Simulation summary

| crystal | space group | theory | remark | formation energy per atom [eV atom⁻¹] |
|---|---|---|---|---|
| Bi2O6Se | Ccce, orthorhombic | LDA | doubtful: it includes the strain energy of another functional's geometry | -1.35 |
| double perovskite AlO6Sr2Ta | Fm-3m, cubic | GAM | - | -2.58 |
| AuCsTe2Zn | Cmme, orthorhombic | WC | doubtful: it includes the strain energy of another functional's geometry | -0.51 |
| As2YZr | R-3m, rhombohedral | optB88-vdW | - | -1.39 |
| Al2Ir3Ta | P4/mmm, tetragonal | optPBE-vdW | - | -0.88 |
| Ag2PSr | I-4m2, tetragonal | HSE06 | doubtful: it includes the strain energy of another functional's geometry | -0.41 |
| RuNiSi2 | P4mm | vdW-DF2 | - | -0.17 |
| Br3K2Na | I4/mmm, tetragonal | r2SCAN | - | -1.99 |
| IrSi2Ti2 | Immm, orthorhombic | PET-OMat-S (machine-learned potential) | - | -0.84 |
| MoZn4 | Im-3m, cubic | WC | - | 0.83 |
| BeHg3S2Te2 | R3m, rhombohedral | PBEsol | - | -0.23 |
| CuLuNO | P4/mmm, tetragonal | r2SCAN+rVV10 | - | -1.48 |
| Ga2S2Se2Sr | Cccm, orthorhombic | PBEsol+D3(BJ) | doubtful: it includes the strain energy of another functional's geometry | -1.14 |
| As2Cd2GeP2Si | C2, monoclinic | WC | doubtful: it includes the strain energy of another functional's geometry | -0.10 |
| GeSi5Sn6 | Cm, monoclinic | SCAN+rVV10 | doubtful: it includes the strain energy of another functional's geometry | 0.12 |
| MgCd3S4 | P3m1 | HSE06 | - | -0.98 |
| O6SrTeZr | P312, trigonal | MACE-MPA-0 (machine-learned potential) | - | -2.50 |
| B2C2Cd | Pnnm, orthorhombic | PET-OMat-S (machine-learned potential) | - | 0.25 |
| Al2In5Sb7 | R3m, rhombohedral | r2SCAN+D4+SOC | doubtful: it includes the strain energy of another functional's geometry | -0.21 |
| Ca3Mg2Cu2P4 | P-3m1 | HSE06 | - | -1.01 |
| CuPt2Zn5 | I4/mmm, tetragonal | r2SCAN | - | -0.38 |
| CoRh2Pt | I-4m2 | PBEsol | - | 0.00 |
| AuPd3Zn4 | P4/mmm, tetragonal | PET-MAD-S 1.6 (machine-learned potential) | - | -0.51 |
| HfPdZn2 | P4/mmm, tetragonal | r2SCAN | - | -0.32 |
| GeLi2SeTe | P2_1/m, monoclinic | SCAN+rVV10 | doubtful: it includes the strain energy of another functional's geometry | -0.78 |
| Sc2ZnAl3 | R-3m | PET-MAD-S 1.6 (machine-learned potential) | - | -0.54 |
| N2Y2Zr | R-3m, rhombohedral | HSE06+D3(BJ) | - | -1.57 |
| IrNi2 | P-6m2, hexagonal | r2SCAN | doubtful | 0.09 |
| InAl2P2As | Cm | PET-OMAD-S (machine-learned potential) | - | -0.41 |
| LiPt2Ru | P4/mmm, tetragonal | PET-OMAD-S (machine-learned potential) | - | -0.17 |
| Cd2MgSe4Zn | R3m, rhombohedral | SCAN+rVV10 | - | -0.86 |
| BaO12SrTa4 | P2/m, monoclinic | r2SCAN | - | -3.27 |